Calculated properties

Formula	Symmetry	System	Method	Remark	Result
C15 HfNi2	Fd-3m	DFT-r2SCAN optimised crystal structure	PBEsol + Boltzmann transport with a constant mean free path	not checked against measurements	transverse ordinary magnetoresistance Δρ/ρ0 (three-axis mean, B × mean free path = 100 T·nm) 1.6 %; transverse ordinary magnetoresistance Δρ/ρ0 (three-axis mean, B × mean free path = 1000 T·nm) 49 %; three-axis-averaged longitudinal orbital magnetoresistance at Bλ = 100 T·nm 0.48 %; three-axis-averaged longitudinal orbital magnetoresistance at Bλ = 1000 T·nm 6.4 %
amorphous Al2O3 surface with an OH density of 7.2 nm⁻²	-	reaction OH* + BuCCH → C6H9* + H2O (BuCCH = 1-hexyne), A = 1.11 nm² per cell	r2SCAN+rVV10	one patch of a glass that a learned potential made; the slab has a lower form	net Bader charge of the reacting O atom at the TS -1.31 e; net Bader charge of the reacting C atom at the TS -0.12 e; net Bader charge of the reacting H atom at the TS 0.55 e
aqueous cleavage of the Ti-N bond of Ti(OH)3-NHTi(OH)3 (a cluster model of the oxidised surface of a nitride of Ti) by acetic acid	-	explicit solvation by 3 further H2O, 1 mol dm⁻³ etchant, mechanism in which the metal first coordinates the new ligand	PBE0-D3(BJ)/SMD//B3LYP-D4	this method missed its lab check; a lower path may exist; the metal has fewer neighbors than in many solids, so may react far more easily than its film; the metal may hold too few waters; ωB97M-V's barriers on metals are below measured ones; forms with a further bridge, which can be much lower, were left out	ΔG‡ at 25 °C (maximum rise in G from the reactants or any prior minimum) 20.2 kJ/mol; per-bond log10 TST rate (rate in s⁻¹) for 1 M etchant at T = 25 °C 9.2
β-Si3N4(0001) terminated with 6.0 NH2 and 6.0 NH groups per nm²	-	reaction N-SiH3* + NH2 → N-SiH2* + NH3 (hydrogen abstraction by a radical; following N-H* + SiH3(NiPr2) → N-SiH3* + HNiPr2; the grafted Si is bonded to one NH of the surface), in-plane supercell area of 1.50 nm²	r2SCAN+rVV10	-	TS bond length of the new N-H bond 1.78 angstrom; saddle-point distance R(Si···H) of the bond broken in the reaction 1.54 angstrom
COH(ads) on TaSi2(10-12) with Si termination	-	-	RPBE//rev-vdW-DF2	the same calculation in rev-vdW-DF2 missed its lab check	formation energy referenced to gas-phase CH4, H2O and H2 2.39 eV
clean surface of InGaZnO4 in the amorphous phase	-	surface Zn atom (bonded to 3 O, and to N of the adsorbate; 1.6 Å below the adsorbate-free surface's top heavy atom) beside reacted trisilylamine (split into H8NSi3 (on O and Zn) and H (on Ga)), adsorbed at an areal density of 0.86/nm²	r2SCAN+rVV10	one small patch, and a learned potential made the glass; other products may be lower	d_min(Zn–O) 1.91 angstrom; longest Zn-O bond distance 2.02 angstrom; Zn–N bond length to the adsorbate 2.17 angstrom
gas-phase reaction [Y(NCO)3]2 → 2 Y(NCO)3	-	-	PBE0-D3(BJ)	not checked against measurements; the dimer is a loose pair	ΔH_diss at 298 K 224.0 kJ/mol; ΔS(298 K, 1 bar) for the reaction 188 J/(mol K)
isolated slab with 8 metal-atom layers built from bulk ferroelectric Pca21 ZrO2 in the (110) orientation	-	polarization axis c, +1.5% applied biaxial strain, adsorbate-free	r2SCAN+rVV10	not checked against measurements	bulk in-plane stress parallel to the 5.16 Å cell axis at the film's strain (negative if compressive) 6.09 GPa; bulk in-plane stress normal to the 5.16 Å cell axis at the film's strain (negative if compressive) 5.66 GPa; magnitude of the in-plane shear stress along the 5.16 Å cell edge in the bulk crystal at the same strain 0.03 GPa; surface stress fxx (x along the 5.16 Å cell edge, tensile > 0) -2.34 N/m; diagonal component of the surface stress tensor perpendicular to the 5.16 Å lattice vector (tension taken as positive) 0.66 N/m; surface shear stress magnitude along the 5.16 Å cell vector 0.01 N/m
CoSi2(111) (bare, Si-Co-Si termination)	-	Zr atom (bonded to 4 N, and to 3 Co of the surface) of intact adsorbed Zr(NMe2)4, adsorbed at an areal density of 0.91/nm²	r2SCAN ΔSCF on r2SCAN+rVV10 geometries	not checked against measurements; less sure for a transition metal in a compound	core-level Zr 3d5/2 binding-energy shift (relative to Zr bonded to 4 N in gaseous Zr(NMe2)4, after adding the adsorbate-free surface's work function) 0.57 eV; initial-state part of the Zr 3d5/2 shift (relative to Zr bonded to 4 N in gaseous Zr(NMe2)4, after adding the adsorbate-free surface's work function) 3.17 eV; final-state (screening) part of the Zr 3d5/2 shift (relative to Zr bonded to 4 N in gaseous Zr(NMe2)4, after adding the adsorbate-free surface's work function) -2.60 eV
surface reaction MoI2_ads → MoI_ads + I_ads on single-crystal Mo(110)	-	-	harmonic transition-state theory on rev-vdW-DF2	this method missed its lab check on barriers	lg(k_rev/s⁻¹) at 300 °C, site-normalised, unit coverages 7.9
Cl substituting for O in a TiN(001)/monoclinic HfO2(010)/TiN(001) stack	-	interface 1, m-HfO2 side, 10.3 Å from the electrode's surface plane, site bonded to 3 Hf, 9.4×10¹³ /cm²	r²SCAN	one site in one model; not checked against measurements	formation energy at the metal gate Fermi level, chemical potentials from Cl2 and O2 molecules 5.88 eV
surface reaction CCHCHCHO_ads → CCHCHCO_ads + H_ads on single-crystal Ru(10-11)	-	-	optB88-vdW//rev-vdW-DF2	the same calculation in rev-vdW-DF2 missed its lab check	transition-state energy relative to the adsorbed reactant 0.39 eV
HfO2(001) (monoclinic, hydroxylated, 7.6 bridging OH/nm²)	-	band of the bend of OH bonded to three Hf (mixed with the bend of OH bonded to two Hf; the higher in wavenumber of 2 such; one mode per cell) at the reacting site after the step O-H* + HfCl4 → O-HfCl3* + HCl, in-plane cell area of 1.1 nm²	rev-vdW-DF2	such values missed their lab check in r2SCAN+rVV10; the product may have lower forms	harmonic wavenumber 777 cm^-1
amorphous mixed oxide of indium, gallium and zinc in the atomic proportions 1:4:1	-	O atom (bonded to 1 In, 1 Ga and 2 Zn; 2.65 Å from the defect) at an O vacancy holding one H (charge -1; as H on metal; the missing O was bonded to 1 In and 2 Ga; nearest metals Ga at 1.5 Å, In at 1.6 Å, Ga at 2.3 Å, Ga at 3.3 Å and Zn at 3.6 Å)	HSE06 on r2SCAN geometries	such values missed their lab check; a learned potential made the glass; metals trap two of the electrons, and in HSE06 such forms are almost never as stable as charge +1	NQCC C_Q for ¹⁷O 2.38 MHz
amorphous Ta50C25N25	-	without spin	r²SCAN	not checked against measurements; a learned potential made the glass	volumetric mass density 13.26 g/cm3; density of states at the Fermi level 0.29 states/(eV atom)
gas-phase reaction Ni(PF3)2 → Ni(PF3) + PF3	-	-	r2SCAN-D4//PBE0-D3(BJ)	this method missed its lab check	BDE_298 185.2 kJ/mol
interstitial hydrogen near the interface between amorphous HfO2 and the underlying amorphous SiO2	-	on the a-HfO2 side, 3.8 Å from interface 1, bonds: 1 O at charge +1, 3 Hf at charge -1	HSE	one site in one model; this method missed its lab check; includes rebonding	ΔQ (+1/-1) 7.8 amu^½ Å
Si-rich a-SiN:H with 13 at.% H (Si52N56H16 model)	-	reaction Si-Si + HF → Si-F + H-Si of one molecule with one Si-Si bond, at one 2.44 Å bond picked for a low product, with the attacked Si bonded to 3 N and 1 Si, and the leaving Si to 3 N and 1 Si at angles of 90°, 114° and 119° to the bond	rev-vdW-DF2 on r2SCAN+rVV10 geometries	not checked against measurements; the glass is a bond-switching model	pre-reactive complex energy relative to the separated reactants (free molecule and empty glass) 0.83 eV
adsorbed CCOH on Rh(211)	-	-	rev-vdW-DF2	-	net charge of the adsorbed species by Bader analysis -0.45 e; work-function difference between the surface with and without the adsorbate, one adsorbate per 1.07 nm² -0.12 eV; ω_max of the adsorbate (harmonic) 3529 cm^-1
B-Ta2O5	C2/c	Pt substitutional on Ta (Pt_{Ta})	DD-RSH-CAM	spin-orbit coupling matters here, and is left out; less sure for a partly filled d or f shell; a charge may not be stable	ε(2+/+) − Ev 1.54 eV; Ec − ε(2+/+) 4.11 eV; ε(+/0) − Ev 1.76 eV; donor ionization energy (+/0) 3.89 eV
dissociation of an isolated Nb(O)H2 molecule into NbH2 and O⁻ upon capture of a free electron	-	-	ωB97M-V//ωB97X-D3(BJ)	not checked against measurements; unsure, as CCSD(T) disagrees	reaction threshold energy from thermochemistry at 0 K 6.18 eV
the gas-phase ion-pair formation e⁻ + Ru(C6H6)(chd) → Ru(chd)⁻ + C6H6⁺ + e⁻	-	chd: 1,3-cyclohexadiene	PBE0-D3(BJ)//ωB97X-D3(BJ)	not checked against measurements	reaction threshold energy from thermochemistry at 0 K 11.68 eV
adsorbate-free Si(001)-(2×1) strained biaxially by −3.0% in the surface plane	-	reaction P (second layer) + Si (top layer) → P (top layer) + Si (second layer) (direct exchange between the top two layers; the two bonded atoms swap places directly, with no adatom or vacancy to help), A = 2.22 nm² per surface cell	r2SCAN+rVV10	not checked against measurements	activation energy Ea 1.28 eV; ΔE‡_rev 1.96 eV
alpha-quartz SiO2	-	Au substitutional on Si (Au_{Si}), charge -2, spin 1/2, about C1 symmetry, nucleus: O with 1 Si at 1.55 Å and 1 Au at 2.38 Å, 2.38 Å from the atom with the most spin	HSE	-	¹⁷O Fermi contact term -31.2 MHz; uniaxial hyperfine constant b of the oxygen-17 nucleus (A∥ = a + 2b) -9.88 MHz; e²qQ/h for ¹⁷O -2.71 MHz; quadrupole asymmetry parameter 0.88; integrated spin magnetization in the atom's Voronoi volume 0.058 electrons; local s-channel spin population (PAW-sphere projection) 0.004 electrons
4H-SiC	-	Pt substitutional on C (Pt_{C}), 4H phase, carbon k position, q = +2, 1×10²⁶ defects/m³, no scattering by free electrons or holes	r2SCAN + T-matrix and Boltzmann transport	this method missed its lab check on dopants that give free carriers; the defect's scattering is probably a little low	average phonon-defect relaxation rate 1/τ at 2 THz, force-constant change only 0.35 ns⁻¹; average phonon-defect relaxation rate 1/τ at 3 THz, force-constant change only 68 ns⁻¹; average phonon-defect relaxation rate 1/τ at 4 THz, force-constant change only 12 ns⁻¹; average phonon-defect relaxation rate 1/τ at 6 THz, force-constant change only 30 ns⁻¹; average phonon-defect relaxation rate 1/τ at 8 THz, force-constant change only 140 ns⁻¹; average phonon-defect relaxation rate 1/τ at 12 THz, force-constant change only 130 ns⁻¹
isolated slab with 12 metal-atom layers built from bulk P21/c Hf0.5Zr0.5O2 in the (001) orientation	-	layered order with Hf and Zr each on every other plane, no surface passivation	r2SCAN+rVV10	not checked against measurements; the k-mesh can miss a band edge	electron affinity Eea of the termination with the higher vacuum energy, using the bulk conduction band edge 3.49 eV; electron affinity (EA) based on the bulk conduction band edge, on the side where the vacuum level is lower 3.20 eV
H at the Σ11 (113) symmetric tilt boundary about [1-10] in fcc Ir	-	interstitial solute, areal density 1.17 nm⁻²	LAK + Landauer transport	the same calculation in r2SCAN missed its lab check on pure metals' clean boundaries; may not be converged	additional specific resistance due to the solute 0.003 fΩ m²; RA 0.301 fΩ m²; average reflection probability R 37.6 %; conductance per area from the Landauer formula 1.250 ×10¹⁵ S/m²
the gas-phase dissociative ionization e⁻ + MoCl3(PMe3)2 → MoCl2(PMe3)2 + Cl⁺ + 2 e⁻	-	-	r2SCAN-D4//ωB97X-D3(BJ)	not checked against measurements; a ground state's spin is unsure	reaction threshold energy from thermochemistry at 0 K 16.80 eV
ligand-exchange reaction Ni(acac)2(g) + AlH3(g) → NiH(acac)(g) + AlH2(acac)(g)	-	acac: acetylacetonate	transition-state theory with Eckart tunneling on PW6B95-D3(BJ)//ωB97X-D3(BJ)	not checked against measurements; in ωB97M-V at 300 °C it's limited by collisions, so only an upper bound; a ground state's spin is unsure; overstated, as the saddle lies below the reactants	common logarithm of the high-pressure limiting rate coefficient in cm³ molecule⁻¹ s⁻¹ at 100 °C -9.4; common logarithm of the high-pressure limiting rate coefficient in cm³ molecule⁻¹ s⁻¹ at 200 °C -9.3; common logarithm of the high-pressure limiting rate coefficient in cm³ molecule⁻¹ s⁻¹ at 300 °C -9.3; common logarithm of the high-pressure limiting rate coefficient in cm³ molecule⁻¹ s⁻¹ at 400 °C -9.2
gaseous MeCp⁻	-	singlet, anion of: methylcyclopentadienyl radical	ωB97X-D3(BJ)	-	net charge on the CH3 group from Hirshfeld population analysis -0.07 e; Hirshfeld atomic charge of the C with no bonds to H -0.15 e; Hirshfeld (stockholder) charge of each CH group -0.19 e
amorphous mixed oxide of indium, gallium and zinc in the atomic proportions 5:1:3	-	In atom (with a share of the trapped electrons; neighbours O at 2.10, 2.11, 2.28 and 2.30 Å; nearest metal In at 2.80 Å; 2.7 Å from the defect) at interstitial H (charge -1; as a hydroxyl; nearest metals Ga at 2.4 Å, Ga at 2.6 Å, Zn at 2.6 Å, In at 2.7 Å and In at 2.8 Å)	LAK ΔSCF on r2SCAN geometries	not checked against measurements; a learned potential made the glass; it may ionize in a larger cell; metals trap two of the electrons, and in HSE06 such forms are almost never as stable as charge +1; includes a lasting rearrangement of the glass; without the cell's charged background, about 0.2 eV higher per unit of positive charge	ΔBE(In 3d) relative to the In mean in the defect-free film -0.49 eV
gas-phase dissociative electron attachment e⁻ + GeH2Me → GeH2 + CH3⁻	-	-	ωB97M-V//ωB97X-D3(BJ)	not checked against measurements	reaction threshold energy from thermochemistry at 0 K 2.04 eV